Computed values

Calculations on Ni₂InSn₃ (space group P4₂/mcm) with HSE06 yield a volume per atom of 19.7 A^3/atom.
Calculations on WNiIrCo (space group Ama2) with MACE-MPA-0 (machine-learned potential) yield an aggregate shear-wave velocity VS of 2.888 km/s and a θD^el of 409.9 K.
Calculations on neutral antisite vanadium on the lanthanum sublattice in La₂ZnVO₆ (space group R3̄) (30-site supercell) with HSE06 (remark: doubtful) yield a calculated widest DOS gap near the Fermi level EF of 2.356 eV.
Calculations on the (101̄0) Sc₄AgCu₂Ga surface (space group R3̄m) (slab thickness = 6.7 Å) with HSE06 yield a calculated bandgap energy of 0.00 eV.
Calculations on CaZn₂GaAl (space group Imm2) with HSE06 yield a density of electronic states g(E) within roughly 0.2 eV on either side of the Fermi level of 0.308 states/eV per atom.
Calculations on the (001) VGa₂Al₈ surface (space group P1̄) (slab thickness = 13.9 Å) with MS-B86bl (remark: doubtful: it includes the strain energy of another functional's geometry) yield an E_surf of 1.03 J/m^2.
With r2SCAN, we obtain for cadmium monoxide (CdO) (space group Fm3̄m) an a of 4.706 Å. As measured, CdO (Fm-3m) has a = 4.689 Å (cubic, 300 K).
Calculations on Sc6ZnGeN8 (space group P-42m) with r2SCAN yield an a of 4.815 Å and a unit-cell parameter c of 9.527 Å.
Calculations on a sulfur-on-oxygen substitution (SO) in La₅Si₃O (space group P6₃/mcm) (1 in every 4 substituted) with PBEsol yield a density of electronic states g(E) within roughly 0.4 eV on either side of the Fermi level of 0.720 states/eV per atom.
Calculations on Mn₃Rh (space group Pm3̄m) with HSE06 yield a density of electronic states g(E) within roughly 0.2 eV on either side of the Fermi level of 0.614 states/eV per atom and an avg. Fermi velocity vF of 6.056 10⁵ m/s.
Calculations on a neutral Cs interstitial in Cs2HgI4 (space group P21) (28-atom cell) with HSE06 yield a calculated widest DOS gap near the Fermi level EF of 1.774 eV, a calculated electronic gap between occupied and empty levels of 0.636 eV and a maximum spin magnetic moment on a single atom of 0.321 μ_B.
Calculations on the (100) ZrNi₂Cu surface (space group I4/mmm) (slab thickness = 7.6 Å) with BEEF-vdW yield a density of electronic states g(E) within roughly 0.2 eV on either side of the Fermi level of 0.883 states/eV per atom.
With r2SCAN, we obtain for the (001) CsHg₂GaTe₄ surface (space group I222) (slab thickness = 9.4 Å) an ionization potential of 5.47 eV.
With LDA, we obtain for YSc3CNS2 (space group C2/m) (remark: doubtful: it includes the strain energy of another functional's geometry) a heat of formation of -1.86 eV/atom.
Calculations on a selenium-on-oxygen substitution (Se_O) (site 9 of 9) in Ba₂V₃O₉ (space group P2₁) (1 in every 18 substituted) with HSE06 yield a calculated widest DOS gap near the Fermi level EF of 2.859 eV, a calculated electronic gap between occupied and empty levels of 2.859 eV, a total magnetization of the cell of 2 μ_B and a maximum spin magnetic moment on a single atom of 0.782 μ_B.
Calculations on Pt₃PdTe₈ (space group C2/m) with r2SCAN yield an a of 10.82 Å, a b-axis length of 8.108 Å and a unit-cell parameter c of 8.868 Å.
Calculations on a gallium-on-tantalum substitution (GaTa) in B-ditantalum pentoxide (space group C2/c) (Ga doping level: 8.33%) with HSE06 yield an a of 12.79 Å, a b-axis length of 4.885 Å, a unit-cell parameter c of 5.544 Å, an average nearest-neighbor distance at the 6-coordinate dopant site of 1.990 Å and a volumetric strain based on volume per atom of 0.266 %.
With rev-vdW-DF2, we obtain for WMo₂Se₄Te₂ (space group Cm) a mh* (harmonic average over directions) of 1.093 m0.
Calculations on a palladium-on-nickel substitution (PdNi) in Nb₂PtNi (space group P4/mmm) (1 in every 8 substituted) with optPBE-vdW (remark: doubtful: it includes the strain energy of another functional's geometry) yield a substitutional energy of -0.22 eV.
With r2SCAN, we obtain for a germanium-on-indium substitution (GeIn) (10-fold site) in BaRh₂In₉ (space group P6/mmm) (1 in every 18 substituted) a substitutional energy of 0.76 eV.
With LDA, we obtain for the (100) Rb₂CuAuCl₆ surface (space group I4/mmm) (slab thickness = 10.5 Å) an electron affinity (EA) of 5.43 eV.
With r2SCAN, we obtain for a tellurium-on-sulfur substitution (TeS) in PdAsS (space group P2₁3) (1 in every 8 substituted) a substitutional energy of 0.76 eV.
Calculations on Ti₄NbVSi₄ (space group P4/m) with PET-MAD-S 1.6 (machine-learned potential) yield a heat of formation of -0.78 eV/atom.
With HSE06, we obtain for a neutral germanium monovacancy (VGe) (site 1 of 5) in ordered Ge₁.₂₅Si₁.₇₅C (space group P1) (32-site supercell) a density of electronic states g(E) within roughly 0.4 eV on either side of the Fermi level of 0.135 states/eV per atom.